Calculated properties

CoMn2Fe3O8 (No. 8) was studied in r2SCAN, where its largest atom-resolved magnetic moment equals 3.78 μB, its μ0M equals 0.55 T and its min(E_non-FM) − EFM equals -238 meV per magnetic atom.
FeScO2 (No. 166) was studied in r²SCAN+U, where its largest atom-resolved magnetic moment equals 2.89 μB, its μ0M equals 0.67 T, its abs((N_↑ − N_↓)/(N_↑ + N_↓)) at EF equals 82 % and its min(E_non-FM) − EFM equals 7 meV per magnetic atom.
Cs2AgF (No. 166) was studied in HSE06, where its computed bandgap energy equals 1.27 eV.
Ti4TcSi2B (Ima2) was studied in r2SCAN, where its formation enthalpy equals -0.82 eV/atom.
Within r²SCAN+U, TlMnZrF7 (No. 63) (remark: the magnetic order is undecided) is found to have a magnetic moment per atom of 0.00 Bohr magnetons per atom.
Within r²SCAN+U, Na3MnGaO3F2 (No. 156) is found to have a formation enthalpy of -2.39 eV/atom.
Li2TiN2 (No. 164) was studied in HSE06, where its magnetic moment per atom equals 0.00 Bohr magnetons per atom.
Within r2SCAN, DyAu2Si (No. 62) (remark: the crystal is unstable) is found to have a negative of the reaction energy for O2 uptake of 10.26 eV per molecule.